Simulation summary

compound & system & functional & Si–F distance of the newly created bond at the product geometry [Å] & O–Cl distance of the newly created bond at the product geometry [Å] \\
\hline
α-cristobalite SiO2(101) surface with a coverage of 4.9 F/nm² & etch step (*O)3SiF + ClF3(g) → (*O)2SiF2 + *OClF2 (ClF3 breaking the Si-O back bond), A_cell = 1.63 nm² & r2SCAN+rVV10 & 1.58 & 1.82 \\